At the ωB97M-V/SMD//B3LYP-D4 with no outer waters level, aqueous [Ru(C2H4NO2)(OH)(H2O)3]⁺ (octahedral, doublet, ligand bound by 1 amine N and 1 carboxyl O; ligand, in any protonation state: glycinate) shows an E(HOMO) of -9.193 eV, a lowest unoccupied molecular orbital (LUMO) energy (state may be diffuse) of -0.400 eV, a solvation free energy (continuum model) of -438.5 kJ mol⁻¹ and a dipole moment in the center-of-mass frame of 18.75 D.
At the ωB97M-V/SMD//B3LYP-D4 with no outer waters level, the H2S molecule in water (singlet; ligand, in any protonation state: sulfide) shows an E(HOMO) of -9.751 eV, a lowest unoccupied molecular orbital (LUMO) energy (state may be diffuse) of 1.226 eV, a solvation free energy (continuum model) of -5.7 kJ mol⁻¹ and a molecular electric dipole moment of 1.34 D.
According to ωB97M-V/SMD//B3LYP-D4 with no outer waters, MoO2F2(OH)⁻ (aq) (distorted trigonal bipyramidal, singlet) has an E(HOMO) of -10.953 eV, a lowest unoccupied molecular orbital (LUMO) energy (state may be diffuse) of -0.016 eV, a solvation free energy (continuum model) of -245.5 kJ mol⁻¹ and a dipole moment in the center-of-mass frame of 2.92 D.
According to ωB97M-V/SMD//B3LYP-D4 with no outer waters, the [Hg(C2H3N3)(H2O)5]2+ cation in aqueous media (octahedral, singlet, ligand bound by 1 ring N, protonated at ring N; ligand, in any protonation state: 1,2,4-triazole) has an E(HOMO) of -10.882 eV, a lowest unoccupied molecular orbital (LUMO) energy (state may be diffuse) of -0.084 eV, a solvation free energy (continuum model) of -817.4 kJ mol⁻¹ and a dipole moment in the center-of-mass frame of 8.59 D.
According to ωB97M-V/SMD//B3LYP-D4 with no outer waters, aqueous [Ti(C5H8NO2)(OH)3(H2O)] (distorted octahedral, singlet, ligand bound by 1 amine N and 1 carboxyl O; ligand, in any protonation state: L-prolinate) has an E(HOMO) of -10.157 eV, a lowest unoccupied molecular orbital (LUMO) energy (state may be diffuse) of 0.606 eV, a solvation free energy (continuum model) of -167.5 kJ mol⁻¹ and a molecular electric dipole moment of 13.46 D.
At the ωB97M-V/SMD//B3LYP-D4 with no outer waters level, aqueous [Zr(O2)(OH)3(H2O)]⁻ (roughly trigonal prismatic, singlet, ligand bound by 2 O; ligand, in any protonation state: peroxide) shows an E(HOMO) of -8.745 eV, a lowest unoccupied molecular orbital (LUMO) energy (state may be diffuse) of 0.759 eV, a solvation free energy (continuum model) of -343.0 kJ mol⁻¹ and a dipole moment in the center-of-mass frame of 6.67 D.
According to ωB97M-V/SMD//B3LYP-D4 with no outer waters, H3P2O7⁻ in water (singlet, protonated at phosphoryl O ×3; ligand, in any protonation state: pyrophosphate) has an E(HOMO) of -10.500 eV, a lowest unoccupied molecular orbital (LUMO) energy (state may be diffuse) of 0.755 eV, a solvation free energy (continuum model) of -325.2 kJ mol⁻¹ and a dipole moment in the center-of-mass frame of 11.35 D.
According to ωB97M-V/SMD//B3LYP-D4 with no outer waters, [Ge(C3H2O4)2(H2O)2] (solvent: water) (octahedral, singlet, ligand bound by 4 carboxyl O; ligand, in any protonation state: malonate) has an E(HOMO) of -10.480 eV, a lowest unoccupied molecular orbital (LUMO) energy (state may be diffuse) of 0.508 eV, a solvation free energy (continuum model) of -243.4 kJ mol⁻¹ and a molecular electric dipole moment of 15.69 D.
According to ωB97M-V/SMD//B3LYP-D4 with no outer waters, the [MoO3(O2)]²⁻ dianion in the aqueous phase (roughly trigonal bipyramidal, singlet, ligand bound by 2 O; ligand, in any protonation state: peroxide) has an E(HOMO) of -8.901 eV, a lowest unoccupied molecular orbital (LUMO) energy (state may be diffuse) of 1.093 eV, a solvation free energy (continuum model) of -907.0 kJ mol⁻¹ and a dipole moment in the center-of-mass frame of 0.52 D.
At the ωB97M-V/SMD//B3LYP-D4 with no outer waters level, aqueous [Cu(NH3)4(H2O)2]²⁺ (octahedral, doublet) shows an E(HOMO) of -9.631 eV, a lowest unoccupied molecular orbital (LUMO) energy (state may be diffuse) of -0.034 eV, a solvation free energy (continuum model) of -829.8 kJ mol⁻¹ and a dipole moment in the center-of-mass frame of 2.56 D.
According to ωB97M-V/SMD//B3LYP-D4 with no outer waters, [Ru(C6H5O7)(H2O)3] (solvent: water) (octahedral, doublet, ligand bound by 1 alcohol O and 2 carboxyl O, protonated at carboxyl O; ligand, in any protonation state: citrate) has an E(HOMO) of -8.877 eV, a lowest unoccupied molecular orbital (LUMO) energy (state may be diffuse) of -0.379 eV, a solvation free energy (continuum model) of -279.4 kJ mol⁻¹ and a molecular electric dipole moment of 20.56 D.
According to ωB97M-V/SMD//B3LYP-D4 with no outer waters, [RuF3(H2O)3]+ in aqueous media (oct., spin mult. 3) has an E(HOMO) of -11.339 eV, a lowest unoccupied molecular orbital (LUMO) energy (state may be diffuse) of -2.314 eV, a solvation free energy (continuum model) of -430.0 kJ mol⁻¹ and a dipole moment in the center-of-mass frame of 10.59 D.